Task: estimate the r2SCAN result for MoCo<sub>2</sub>B<sub>4</sub> in Immm (remark: not checked against measurements).
Answer: electron-phonon coupling constant λ 0.181, transport electron-phonon coupling constant λ<sub>tr</sub> along a 0.172, b-axis transport EPC constant 0.213, transport electron-phonon coupling strength λ<sub>tr</sub> for current along c 0.180 and ω<sub>ln</sub> (log-averaged phonon frequency) 35.1 meV

Q: What does RPBE give for D1a WNi<sub>4</sub> (remark: not checked against measurements)?
A: The electron-phonon coupling constant λ is 0.223, the transport electron-phonon coupling constant λ<sub>tr</sub> along a is 0.271, the transport electron-phonon coupling strength λ<sub>tr</sub> for current along c is 0.278 and the ω<sub>ln</sub> (log-averaged phonon frequency) is 20.3 meV.